First-principles data

At the DFT-r2SCAN level, CoMo2B2 (space group Immm, orthorhombic) (+0.5% biaxial strain in the (001) plane) shows a first-shell B bond distance (max.) of 2.077 Å and an out-of-plane strain normal to (001) of -0.325 %.
At the DFT-r2SCAN level, AgTiB (space group Cmcm, orthorhombic) (+2.4% biaxial strain in the (100) plane) shows a first-shell B bond distance (max.) of 1.789 Å and an out-of-plane strain normal to (100) of -2.392 %.
At the DFT-r2SCAN level, GaInB2N4 (space group Amm2, orthorhombic) (+2.4% uniaxial strain along [010]) shows a first-shell B bond distance (max.) of 1.846 Å and an avg. transverse strain εT of -0.477 %.